Computed values

When a surface Hf atom (bonded to 6 O, and to S of the adsorbate; 3.3 Å below the adsorbate-free surface's top heavy atom) beside intact adsorbed MeSH on am-HfO2 with a surface OH concentration of 6.7 per nm² (surface concentration Γ = 0.84 nm⁻²) is calculated with HSE06 ΔSCF on r2SCAN+rVV10 geometries (remark: its lab check passed, but had no case like this; one small patch, and a learned potential made the glass; its calibration, in a metal, may not carry over; less sure for a transition metal in a compound), the core-level Hf 4f7/2 binding energy (from the vacuum level of the adsorbate-free surface, calibrated to one measured line) is 20.72 eV. We ran HSE06 ΔSCF on r2SCAN+rVV10 geometries on a Hf atom (in H3HfO3; bonded to 3 O, and to 2 O of the surface) of the adsorbed product of the step O-HfCl(OH)2* + H2O → O-Hf(OH)3* + HCl (earlier: HfCl4 binds at O-H and loses Cl as HCl, then H2O replaces the grafted group's Cl with OH, releasing HCl (twice)) on (101)-oriented α-cristobalite SiO2 with a single-silanol surface concentration of 4.9 × 10¹⁴ cm⁻² (surface concentration Γ = 0.61 nm⁻²) (remark: its lab check passed, but had no case like this; its calibration, in a metal, may not carry over; the product may have lower forms; less sure for a transition metal in a compound) and found that its core-level Hf 4f7/2 binding energy (from the vacuum level of the adsorbate-free surface, calibrated to one measured line) is 22.88 eV.